Q: What does r2SCAN meta-GGA give for AsRh6Si3Sr [#187]?
A: The net spin moment is 0.00 μ_B/atom.

Task: estimate the r2SCAN+rVV10 result for CaCs2Se2 [#72].
Answer: net spin moment 0.00 μ_B/atom

Task: estimate the r2SCAN+rVV10 result for LaPO4 [P21/c].
Answer: net spin moment 0.00 μ_B/atom

Q: What does GGA-PBEsol give for Mg9Pt2Sr [#141]?
A: The net spin moment is 0.00 μ_B/atom.